TiNbRu4PtAl3 (Amm2) by DFT-r2SCAN (remark: doubtful) => mean density of states in a window of roughly ±0.2 eV centred on EF 0.212 states/eV per atom